First-principles data

LaMgAu4In2 (R-3m) / r2SCAN meta-GGA / mean Bader basin volume (La): 22.0 Å³ / mean Bader basin volume (Mg): 5.7 Å³ / mean Bader basin volume (Au): 26.4 Å³ / mean Bader basin volume (In): 19.2 Å³
C12H8Ag2N8O6 (C2/c) / r2SCAN+rVV10 / mean Bader basin volume (Ag): 19.9 Å³ / mean Bader basin volume (C): 9.2 Å³ / mean Bader basin volume (O): 14.5 Å³ / mean Bader basin volume (N): 10.7 Å³ / mean Bader basin volume (H): 5.2 Å³
AcGe₂IrRu (I4̄m2) / r2SCAN meta-GGA / mean Bader basin volume (Ac): 23.7 Å³ / mean Bader basin volume (Ru): 18.8 Å³ / mean Bader basin volume (Ir): 21.8 Å³ / mean Bader basin volume (Ge): 17.2 Å³
Al₂Pd₄Zn₃ (C2/m) / r2SCAN meta-GGA / mean Bader basin volume (Pd): 19.1 Å³ / mean Bader basin volume (Zn): 12.2 Å³ / mean Bader basin volume (Al): 7.0 Å³
N₅ScZr₄ (I4/m) / r2SCAN meta-GGA / mean Bader basin volume (Sc): 8.8 Å³ / mean Bader basin volume (Zr): 11.4 Å³ / mean Bader basin volume (N): 12.9 Å³
AgBr₂Cl (Cm) / r2SCAN+rVV10 / mean Bader basin volume (Ag): 19.1 Å³ / mean Bader basin volume (Br): 30.6 Å³ / mean Bader basin volume (Cl): 25.4 Å³
YZn (Cmcm) / r2SCAN meta-GGA / mean Bader basin volume (Y): 19.0 Å³ / mean Bader basin volume (Zn): 27.9 Å³
Zr4Nb2C3S3 (C2/c) / r2SCAN meta-GGA / mean Bader basin volume (Zr): 12.4 Å³ / mean Bader basin volume (Nb): 13.0 Å³ / mean Bader basin volume (C): 13.7 Å³ / mean Bader basin volume (S): 20.6 Å³
ZrIrSb (F-43m) / r2SCAN meta-GGA / mean Bader basin volume (Zr): 14.3 Å³ / mean Bader basin volume (Ir): 25.0 Å³ / mean Bader basin volume (Sb): 24.1 Å³
LaO₆SrTi₂ (I4̄2m) / r2SCAN+U / mean Bader basin volume (Sr): 15.4 Å³ / mean Bader basin volume (La): 17.9 Å³ / mean Bader basin volume (Ti): 7.0 Å³ / mean Bader basin volume (O): 12.3 Å³
As₂BaS₄ (P1) / r2SCAN+rVV10 / mean Bader basin volume (Ba): 28.1 Å³ / mean Bader basin volume (As): 21.1 Å³ / mean Bader basin volume (S): 29.6 Å³
AlOTi₂ (P6₃/mmc) / r2SCAN meta-GGA / mean Bader basin volume (Ti): 11.1 Å³ / mean Bader basin volume (Al): 18.8 Å³ / mean Bader basin volume (O): 10.1 Å³
CoLa₄Sn₈ (Pmm2) / r2SCAN meta-GGA / mean Bader basin volume (La): 24.3 Å³ / mean Bader basin volume (Co): 16.7 Å³ / mean Bader basin volume (Sn): 31.8 Å³
CuFNbO₃ (P1̄) / r2SCAN meta-GGA / mean Bader basin volume (Cu): 10.4 Å³ / mean Bader basin volume (Nb): 9.5 Å³ / mean Bader basin volume (O): 14.0 Å³ / mean Bader basin volume (F): 13.2 Å³
O₈PuSr₆ (Fm3̄m) / r2SCAN+U / mean Bader basin volume (Sr): 17.6 Å³ / mean Bader basin volume (Pu): 16.0 Å³ / mean Bader basin volume (O): 18.2 Å³
NiRhZnZr (I4̄m2) / r2SCAN meta-GGA / mean Bader basin volume (Zr): 12.6 Å³ / mean Bader basin volume (Ni): 14.3 Å³ / mean Bader basin volume (Rh): 18.9 Å³ / mean Bader basin volume (Zn): 12.9 Å³
AgPt₂W (P4/mmm) / r2SCAN meta-GGA / mean Bader basin volume (W): 12.8 Å³ / mean Bader basin volume (Pt): 17.4 Å³ / mean Bader basin volume (Ag): 15.3 Å³
Cu₂O₉RhSr₃ (P3̄m1) / r2SCAN meta-GGA / mean Bader basin volume (Sr): 15.4 Å³ / mean Bader basin volume (Cu): 7.2 Å³ / mean Bader basin volume (Rh): 9.3 Å³ / mean Bader basin volume (O): 11.7 Å³
AgGa₃Zn (Cmcm) / r2SCAN meta-GGA / mean Bader basin volume (Ag): 19.7 Å³ / mean Bader basin volume (Zn): 15.7 Å³ / mean Bader basin volume (Ga): 17.7 Å³
BiCu₆Se₆ (Pnma) / r2SCAN meta-GGA / mean Bader basin volume (Bi): 25.4 Å³ / mean Bader basin volume (Cu): 13.7 Å³ / mean Bader basin volume (Se): 25.3 Å³
Ti2Fe2IrPtAl2 (P-4m2) / r2SCAN meta-GGA / mean Bader basin volume (Ti): 8.9 Å³ / mean Bader basin volume (Fe): 14.4 Å³ / mean Bader basin volume (Ir): 25.5 Å³ / mean Bader basin volume (Pt): 24.9 Å³ / mean Bader basin volume (Al): 5.7 Å³
Cu₂Pd₇ (P3̄1m) / r2SCAN meta-GGA / mean Bader basin volume (Pd): 15.1 Å³ / mean Bader basin volume (Cu): 11.4 Å³
Cl₃IPt (C2/m) / r2SCAN+rVV10 / mean Bader basin volume (Pt): 16.1 Å³ / mean Bader basin volume (I): 31.0 Å³ / mean Bader basin volume (Cl): 25.9 Å³
BaAlSi5O2N7 (P1) / r2SCAN meta-GGA / mean Bader basin volume (Ba): 26.8 Å³ / mean Bader basin volume (Al): 3.6 Å³ / mean Bader basin volume (Si): 3.1 Å³ / mean Bader basin volume (O): 15.8 Å³ / mean Bader basin volume (N): 16.9 Å³
Ba₆ClI₂N₃ (P3̄m1) / r2SCAN+rVV10 / mean Bader basin volume (Ba): 27.9 Å³ / mean Bader basin volume (N): 22.1 Å³ / mean Bader basin volume (I): 45.8 Å³ / mean Bader basin volume (Cl): 33.6 Å³
CoLa₂Rh (Amm2) / r2SCAN meta-GGA / mean Bader basin volume (La): 24.2 Å³ / mean Bader basin volume (Co): 21.9 Å³ / mean Bader basin volume (Rh): 26.2 Å³
FeGd₄O₄Se₄ (C2/m) / r2SCAN meta-GGA / mean Bader basin volume (Gd): 15.7 Å³ / mean Bader basin volume (Fe): 9.8 Å³ / mean Bader basin volume (O): 12.2 Å³ / mean Bader basin volume (Se): 34.0 Å³
Ce₂K₃N₆Np (C2/m) / r2SCAN meta-GGA / mean Bader basin volume (K): 19.9 Å³ / mean Bader basin volume (Ce): 17.6 Å³ / mean Bader basin volume (Np): 14.8 Å³ / mean Bader basin volume (N): 16.5 Å³
F₆Ge₂Mn (C2/c) / r2SCAN+U+rVV10 / mean Bader basin volume (Mn): 11.0 Å³ / mean Bader basin volume (Ge): 20.6 Å³ / mean Bader basin volume (F): 14.5 Å³
FeNbSe₂ (P2₁/c) / r2SCAN+rVV10 / mean Bader basin volume (Fe): 11.8 Å³ / mean Bader basin volume (Nb): 14.3 Å³ / mean Bader basin volume (Se): 27.5 Å³
AlV (Cmmm) / r2SCAN meta-GGA / mean Bader basin volume (V): 13.7 Å³ / mean Bader basin volume (Al): 15.4 Å³
PtSSe (R3̄m) / r2SCAN+rVV10 / mean Bader basin volume (Pt): 16.8 Å³ / mean Bader basin volume (Se): 23.5 Å³ / mean Bader basin volume (S): 22.5 Å³